Computed values

Task: estimate the AM05 result for Sn₃Si₄Ge₇ in R3m, rhombohedral (ordered, space group R3m, 14% unlike pairs).
Answer: formation energy 0.08 eV per atom

Q: What does PET-OMAD-S (machine-learned potential) give for Ca₄Au₂PbBi in R-3m, rhombohedral?
A: The formation energy is -0.74 eV per atom.

Task: estimate the MACE-MPA-0 (machine-learned potential) result for AsGa₃N₂Sb₂ in Cm, monoclinic.
Answer: formation energy 0.03 eV per atom

Q: What does DFT (LDA) give for Ga₂Sb₂SeTe₅ in Pm, monoclinic (remark: doubtful: it includes the strain energy of another functional's geometry)?
A: The formation energy is -0.16 eV per atom.

Task: estimate the MACE-MPA-0 (machine-learned potential) result for MnMoPAs in P3m1 (remark: not the ground state).
Answer: formation energy -0.40 eV per atom

Task: estimate the DFT-PBE result for Ta₆Co₁₆GeSi₆ in Fm-3m, cubic.
Answer: formation energy -0.54 eV per atom

Q: What does PBE+D3(BJ) give for orthorhombic MgSiN2 in Pna21?
A: The formation energy is -1.29 eV per atom.

Task: estimate the DFT (LDA) result for PbGe₅ in P3m1, trigonal (remark: doubtful: it includes the strain energy of another functional's geometry).
Answer: formation energy 0.16 eV per atom

Q: What does r2SCAN+rVV10 give for wurtzite SnC in P63mc (remark: doubtful: it includes the strain energy of another functional's geometry)?
A: The formation energy is 0.67 eV per atom.

Q: What does DFT-PBE give for HfZrS₄ in P2₁/m, monoclinic (remark: doubtful: it includes the strain energy of another functional's geometry)?
A: The formation energy is -1.56 eV per atom.

Task: estimate the DFT (r2SCAN) result for W₂Nb₂STe₇ in Cm, monoclinic (remark: doubtful: it includes the strain energy of another functional's geometry).
Answer: formation energy -0.37 eV per atom

Q: What does DFT (LDA) give for SrMnS₃ in P6₃mc, hexagonal (remark: doubtful: it includes the strain energy of another functional's geometry)?
A: The formation energy is -1.33 eV per atom.

Q: What does DFT (LDA) give for W2Se3Te in Imm2 (Imm2 order with 36% unlike pairs) (remark: doubtful: it includes the strain energy of another functional's geometry)?
A: The formation energy is -0.42 eV per atom.

Task: estimate the DFT-PBEsol result for WMn in R-3m, rhombohedral (remark: not the ground state).
Answer: formation energy 0.38 eV per atom

Q: What does DFT (LDA) give for TaV₃N₄ in R-3m, rhombohedral?
A: The formation energy is -1.63 eV per atom.

Q: What does DFT-PBEsol give for Ti₄PdPt₃Ge₄ in P-43m, cubic?
A: The formation energy is -0.84 eV per atom.

Q: What does SevenNet-0 (machine-learned potential) give for HfTe₂ in P-3m1, trigonal (remark: doubtful: it includes the strain energy of another functional's geometry)?
A: The formation energy is -0.83 eV per atom.

Task: estimate the r2SCAN+rVV10 result for Ge₅S₈Se₂ in P-3m1, trigonal (remark: doubtful: it includes the strain energy of another functional's geometry).
Answer: formation energy -0.30 eV per atom

Q: What does rev-vdW-DF2 give for Pt₂SSe₃ in P2/m, monoclinic?
A: The formation energy is -0.40 eV per atom.

Q: What does PET-OMat-S (machine-learned potential) give for CrNbS4 in Cmmm?
A: The formation energy is -0.68 eV per atom.

Task: estimate the DFT-PBE result for La₂Fe₂AlB₂ in C2/c, monoclinic.
Answer: formation energy -0.22 eV per atom

Task: estimate the DFT-PBE result for Mn₃SnN in P-4m2, tetragonal (remark: doubtful).
Answer: formation energy -0.12 eV per atom

Q: What does PBE+D4 give for NaAgO in I4/mmm, tetragonal?
A: The formation energy is -0.78 eV per atom.

Q: What does PET-OMAD-S (machine-learned potential) give for HfTiSi₄N₈ in Pm, monoclinic?
A: The formation energy is -1.23 eV per atom.

Task: estimate the PET-MAD-S 1.6 (machine-learned potential) result for PbSi₄C₄Sn in P3m1, trigonal.
Answer: formation energy 0.28 eV per atom

Task: estimate the SevenNet-0 (machine-learned potential) result for Ge2SSe3 in C2.
Answer: formation energy -0.29 eV per atom

Task: estimate the DFT-PBE result for TaNb₂N₃ in I4/mmm, tetragonal.
Answer: formation energy -0.96 eV per atom

Task: estimate the DFT-PBE result for V₁₂Co₈In₃C₆ in Fm-3m, cubic.
Answer: formation energy -0.06 eV per atom

Task: estimate the r2SCAN+D4 result for K2IBr in P4/mmm.
Answer: formation energy -1.93 eV per atom

Task: estimate the DFT-PBEsol result for Zn2SSe in R-3m.
Answer: formation energy -0.48 eV per atom

Q: What does PET-OMAD-S (machine-learned potential) give for Au₇In₃Sn₂Bi₃ in P3m1, trigonal?
A: The formation energy is -0.06 eV per atom.

Task: estimate the DFT (r2SCAN) result for Al₆P₅As in Cm, monoclinic.
Answer: formation energy -0.73 eV per atom